GGA-PBE run on AuCuSn2, film, in (10-10) orientation,, thickness ~7 Å, In replacing the outermost Sn atoms finished: average DOS within approximately ±0.2 eV of the Fermi level = 0.456 states/eV per atom
GGA-PBE run on CrB-type scandium monosilicide (Cmcm, orthorhombic), (001) facet, 10.9 Å thin film finished: average DOS within approximately ±0.2 eV of the Fermi level = 0.541 states/eV per atom
DFT-LDA run on NaFeO2 (R-3m), (11-20) surface, 8.6 Å film finished: average DOS within approximately ±0.2 eV of the Fermi level = 0.562 states/eV per atom, largest single-site spin moment (m_max) = 2.486 μB
GGA-PBE run on Ge6NbTa2, film, in (001) orientation,, approximately 14 Å in thickness, {0001}-oriented with respect to the parent hexagonal axes finished: average DOS within approximately ±0.2 eV of the Fermi level = 0.652 states/eV per atom
GGA-PBEsol run on Be2Co4GaGe (R-3m) finished: average DOS within approximately ±0.2 eV of the Fermi level = 0.273 states/eV per atom
DFT-LDA run on AlN2Nb (R-3m, rhombohedral), (11-20) facet, 7.2 Å thin film finished: average DOS within approximately ±0.2 eV of the Fermi level = 0.342 states/eV per atom
vdW-DF-cx run on AsNbPTa (Imm2, orthorhombic), (010) facet, 5.1 Å thin film finished: average DOS within approximately ±0.2 eV of the Fermi level = 0.973 states/eV per atom
GGA-PBE run on HfSi2Ti (P21/m, monoclinic) finished: average DOS within approximately ±0.2 eV of the Fermi level = 0.281 states/eV per atom
GGA-PBE run on tetragonal diplatinum silicide, (100) facet, 9.9 Å thin film finished: average DOS within approximately ±0.2 eV of the Fermi level = 0.448 states/eV per atom
GGA-PBEsol run on beta-molybdenum diboride (R-3m, rhombohedral) finished: average DOS within approximately ±0.2 eV of the Fermi level = 0.306 states/eV per atom
DFT-LDA run on MgAl4 (P-1), (010) surface, 14.1 Å film (remark: doubtful) finished: average DOS within approximately ±0.2 eV of the Fermi level = 0.365 states/eV per atom
DFT-LDA run on Cu2IN2Sc (P-6m2, hexagonal) finished: average DOS within approximately ±0.2 eV of the Fermi level = 0.782 states/eV per atom